Simulation summary

[GGA-PBEsol] orthorhombic VTi2Si3 (Amm2), (100) in-plane biaxial strain of +0.8%: electronic density of states near the Fermi level (within about 0.2 eV) = 0.669 states/eV per atom, E_strained − E_unstrained = 1.138 meV per atom, ⟨σ_∥⟩ (tension positive) = 1.476 GPa
[MACE-MPA-0+D3(BJ) (machine-learned potential)] rhombohedral PbSb2SnO6 (R3): B_0 = 31 GPa